{"formula": "MgAu2F8", "sg": "P21/c", "case": "F vacancy, site 4e at 0.43 0.7 0.28", "xc": "HSE06", "charge-state transition level (+/0) referenced to the VBM [eV]": 1.28, "donor ionization energy (+/0) [eV]": 2.90, "acceptor ionization energy (0/−) [eV]": 4.06, "charge-state transition level (0/−) under the CBM [eV]": 0.12}
{"formula": "monoclinic ZrO2", "sg": "P21/c", "case": "Cl on O's site next to Nb on Zr's site", "xc": "HSE06", "charge-state transition level (4+/2+) referenced to the VBM [eV]": 0.41, "charge-state transition level (4+/2+) under the CBM [eV]": 4.80, "charge-state transition level (2+/+) referenced to the VBM [eV]": 3.40, "charge-state transition level (2+/+) under the CBM [eV]": 1.81, "charge-state transition level (+/0) referenced to the VBM [eV]": 3.93, "donor ionization energy (+/0) [eV]": 1.28}
{"formula": "AlGaAg2Se4", "sg": "I-4", "case": "Si substituting for Al (Si_Al)", "xc": "r2SCAN+rVV10 with HSE06 band edges", "charge-state transition level (+/0) referenced to the VBM [eV]": 1.86, "donor ionization energy (+/0) [eV]": 0.02, "acceptor ionization energy (0/−) [eV]": 1.87, "charge-state transition level (0/−) under the CBM [eV]": 0.01}
{"formula": "Mg4Bi2O9", "sg": "P-3c1", "case": "Li substituting for Mg (Li_Mg), 4d position, fractional coordinates 1/3, 2/3, 0.31", "xc": "r2SCAN with HSE06 band edges", "acceptor ionization energy (0/−) [eV]": 1.09, "charge-state transition level (0/−) under the CBM [eV]": 1.76}
{"formula": "TiSrO3", "sg": "Imma", "case": "Nd substituting for Sr (Nd_Sr)", "xc": "r2SCAN with HSE06 band edges", "remark": "By its imaginary polar vibration the perfect crystal would distort at 0 K, and these numbers are for the undistorted form; 4f levels left out", "charge-state transition level (+/0) referenced to the VBM [eV]": 3.38, "donor ionization energy (+/0) [eV]": 0.00}
{"formula": "zircon (ZrSiO4)", "case": "P substituting for Si neighboring a vacant Si site (P_Si–Va_Si)", "xc": "PBE0", "remark": "the host may rearrange around P_Si–v_Si(+3); P_Si–v_Si(+3) has rearranged away from the named sites; the host may rearrange around P_Si–v_Si(+2); P_Si–v_Si can rearrange into a lower defect; a lower state of P_Si–v_Si(+2) may be missing; a lower state of P_Si–v_Si(+3) may be missing", "charge-state transition level (3+/2+) referenced to the VBM [eV]": 1.09}
{"formula": "CdCu2GeTe2Se2", "sg": "C2", "case": "In substituting for Cd (In_Cd)", "xc": "HSE06", "charge-state transition level (+/0) referenced to the VBM [eV]": 0.79, "donor ionization energy (+/0) [eV]": 0.00}
{"formula": "α-CaF2", "case": "La substituting for Ca neighboring a vacant Ca site (La_Ca–Va_Ca)", "xc": "r²SCAN", "remark": "the host may rearrange around La_Ca–v_Ca(+1)", "charge-state transition level (+/0) referenced to the VBM [eV]": 0.10}
{"formula": "rock-salt SrS", "sg": "Fm-3m", "case": "P on S's site", "xc": "HSE06", "remark": "further charges may be stable", "charge-state transition level (3+/0) referenced to the VBM [eV]": 0.60, "charge-state transition level (3+/0) under the CBM [eV]": 2.85, "acceptor ionization energy (0/−) [eV]": 1.60, "charge-state transition level (0/−) under the CBM [eV]": 1.85}
{"formula": "PtS2", "sg": "R-3m", "case": "Cl substituting for S (Cl_S)", "xc": "HSE06", "charge-state transition level (+/0) referenced to the VBM [eV]": 1.12, "donor ionization energy (+/0) [eV]": 0.64, "acceptor ionization energy (0/−) [eV]": 1.70, "charge-state transition level (0/−) under the CBM [eV]": 0.06}
{"formula": "gamma-TaON", "case": "F substituting for O (F_O), Wyckoff site 4i, x = 0.14, y = 0, z = 0.51", "xc": "HSE06", "remark": "further charges may be stable", "charge-state transition level (+/0) referenced to the VBM [eV]": 3.36, "donor ionization energy (+/0) [eV]": 0.01}
{"formula": "wurtzite InAs", "case": "Zn substituting for In (Zn_In)", "xc": "HSE06", "acceptor ionization energy (0/−) [eV]": 0.04, "charge-state transition level (0/−) under the CBM [eV]": 0.43, "measured": "InAs (F-43m): defect level above the valence band = 0.025 eV (for Zn, acceptor); InAs (zincblende, F-43m): defect level above the valence band = 0.01 eV (for Zn, shallow acceptor)"}
{"formula": "CaSnO3", "sg": "R-3", "case": "O vacancy", "xc": "HSE06", "remark": "further charges may be stable", "charge-state transition level (2+/+) referenced to the VBM [eV]": 2.76, "charge-state transition level (2+/+) under the CBM [eV]": 2.04, "charge-state transition level (+/0) referenced to the VBM [eV]": 2.93, "donor ionization energy (+/0) [eV]": 1.87}
{"formula": "hafnon (HfSiO4)", "case": "F substituting for O neighboring Ti substituting for Hf (F_O–Ti_Hf)", "xc": "r²SCAN", "remark": "some electrons of F_O–Ti_Hf(-4) may be the host's own", "charge-state transition level (3−/4−) referenced to the VBM [eV]": 6.05}
{"formula": "Cd3Se2S", "sg": "Cc", "case": "Dy on Cd's site, site 4a at 0 0.08 0", "xc": "HSE06", "remark": "4f levels left out", "charge-state transition level (+/0) referenced to the VBM [eV]": 1.67, "donor ionization energy (+/0) [eV]": 0.02}
{"formula": "rutile SnO2", "case": "Ga substituting for Sn neighboring Zn substituting for Sn (Ga_Sn–Zn_Sn)", "xc": "r²SCAN", "charge-state transition level (2−/3−) referenced to the VBM [eV]": 1.22}